Calculated properties

* tetragonal ordered SrMg₀.₅Zn₀.₅ (space group P4/mmm, tetragonal), +2.25% shear strain between [100] and [001]: MN15-L average DOS within approximately ±0.2 eV of the Fermi level 0.861 states/eV per atom, mean Fermi velocity ⟨vF⟩ 3.927 10⁵ m/s
* AuIrO2 (space group P63/mmc): DFT (LDA) C33 358.2 GPa, C44 19.87 GPa, Hill-averaged Poisson ratio 0.412, isotropic aggregate VP 4.483 km s⁻¹, aggregate shear-wave velocity VS 1.732 km s⁻¹, elastic Debye temperature θD 251.0 K
* tetragonal Ta₅Fe (space group P4/mmm, tetragonal), +2.4% biaxial strain in the (100) plane: DFT-HSE06 atomic volume 17.5 Å³/atom
* tetragonal Zr₄AgCu (space group P4/mmm, tetragonal): DFT-PBEsol heat of formation -0.13 eV/atom